Relaxed structures from a DFT study of Au on Ti's site in TiO2 (P42/mnm)

They can include metastable forms, forms that only their symmetry keeps from distorting, and reference structures, such as a clean host or a free molecule. Many lattices were held, and may come from another functional. Learned potentials proposed many of the starting structures, and made any amorphous part.

A supercell with the defect (1 Au, 96 O and 47 Ti atoms, charge -3), relaxed in r2SCAN:
144
Lattice="0 9.1924 8.8595 9.1924 0 -8.8595 0 9.1924 -8.8595" pbc="T T T"
O 7.716 7.715 -14.766
O 8.307 5.498 -13.279
O 5.498 8.306 -13.279
Ti 6.902 11.484 -13.294
O 8.173 10.213 -12.991
O 7.789 7.789 -11.796
Ti 4.623 9.229 -11.808
O 5.919 10.638 -11.767
O 7.748 12.468 -11.767
Ti 9.156 13.765 -11.808
Ti 6.896 6.892 -10.359
O 8.313 5.516 -10.346
O 5.517 8.312 -10.345
O 3.678 10.073 -10.326
O 8.285 10.102 -10.276
Ti 6.891 11.496 -10.313
O 5.492 12.895 -10.324
O 8.313 14.708 -10.326
O 7.747 3.275 -8.906
Ti 9.154 4.572 -8.862
O 5.998 5.997 -8.859
O 3.276 7.747 -8.905
Ti 0.003 9.192 -8.859
Ti 4.571 9.155 -8.862
Ti 9.191 9.193 -8.864
Ti 4.597 4.594 -8.85
O 7.792 7.791 -8.842
O 5.988 10.598 -8.846
O 7.788 12.398 -8.845
O 8.173 1.021 -7.687
O 1.023 8.171 -7.687
Ti 6.903 2.289 -7.379
O 5.484 3.71 -7.39
O 3.711 5.483 -7.39
O 8.294 5.497 -7.372
Ti 2.293 6.9 -7.378
Ti 6.893 6.895 -7.389
O 5.497 8.293 -7.371
O 3.696 10.081 -7.393
O 8.289 10.098 -7.365
Ti 2.301 11.493 -7.361
Ti 6.892 11.492 -7.395
O 5.498 12.888 -7.384
O 8.306 14.69 -7.393
Ti 6.894 16.086 -7.362
O 6.007 1.39 -5.907
O 3.199 3.198 -5.906
O 7.804 3.186 -5.906
Ti 4.598 4.595 -5.906
O 1.391 6.007 -5.906
O 5.995 5.995 -5.907
O 3.187 7.803 -5.906
O 7.793 7.792 -5.906
Au 0.005 9.19 -5.91
Ti 4.605 9.208 -5.905
O 5.981 10.597 -5.906
O 1.479 10.67 -5.906
O 3.226 12.419 -5.904
O 7.789 12.405 -5.906
Ti 4.597 13.789 -5.906
Ti 9.177 13.782 -5.905
O 5.968 15.16 -5.905
Ti 2.301 2.299 -4.422
O 5.484 3.71 -4.423
O 3.711 5.483 -4.424
O 8.294 5.497 -4.441
Ti 2.293 6.902 -4.433
Ti 6.895 6.894 -4.424
O 5.497 8.293 -4.441
O 3.696 10.08 -4.42
O 8.289 10.098 -4.448
Ti 2.298 11.493 -4.449
Ti 6.894 11.494 -4.419
O 0.888 12.888 -4.419
O 5.498 12.888 -4.427
O 3.696 14.69 -4.427
Ti 2.301 16.086 -4.418
Ti 6.894 16.087 -4.45
O 1.022 8.172 -4.128
O 3.197 3.197 -2.953
Ti 0.041 4.621 -2.95
Ti 4.597 4.599 -2.961
O 5.998 5.997 -2.954
O 7.792 7.791 -2.971
Ti -0.001 9.193 -2.957
Ti 4.573 9.156 -2.95
O 5.988 10.598 -2.967
O 7.788 12.399 -2.967
O 1.406 15.179 -2.967
O 3.207 16.98 -2.966
O 1.448 5.918 -2.907
O 3.277 7.747 -2.906
O 1.404 10.597 -2.937
O 3.206 12.398 -2.93
Ti 4.596 13.788 -2.948
O 5.988 15.179 -2.931
Ti 2.299 2.299 -1.453
O 0.881 3.677 -1.466
O 3.703 5.492 -1.465
Ti 2.302 6.893 -1.451
Ti 6.896 6.897 -1.454
O 5.517 8.313 -1.466
O 3.677 10.073 -1.486
O 8.285 10.102 -1.539
Ti 2.298 11.488 -1.498
Ti 6.891 11.496 -1.501
O 0.881 12.869 -1.486
O 5.492 12.894 -1.487
O 3.702 14.684 -1.487
Ti 2.304 16.082 -1.5
O 0.91 17.476 -1.539
O 0.909 8.285 -1.415
O 1.406 1.405 -0.016
O 3.207 3.207 -0.022
Ti 4.597 4.598 -0.004
O 1.406 5.987 0.014
O 5.988 5.988 -0.023
O 3.206 7.788 0.015
O 7.79 7.789 -0.016
Ti 4.622 9.231 -0.002
O 1.402 10.594 0.018
O 5.919 10.638 -0.047
O 3.196 12.388 0.001
Ti 0.039 13.814 -0.003
O 1.447 15.11 -0.046
O 0.888 3.696 1.467
O 3.696 5.498 1.476
Ti 2.299 6.892 1.466
O 0.905 8.288 1.495
O 5.498 8.305 1.467
O 3.697 10.093 1.488
Ti 2.297 11.492 1.472
O 0.9 12.889 1.488
Ti 0.013 4.605 2.953
O 1.404 5.98 2.954
O 3.213 7.789 2.954
Ti 0.001 9.192 2.953
Ti 4.587 9.179 2.953
O 1.402 10.594 2.954
O 0.905 8.289 4.412
O 3.697 10.093 4.419
O 0.901 12.889 4.419
Ti 0.001 9.194 5.91
O 1.403 10.595 5.889
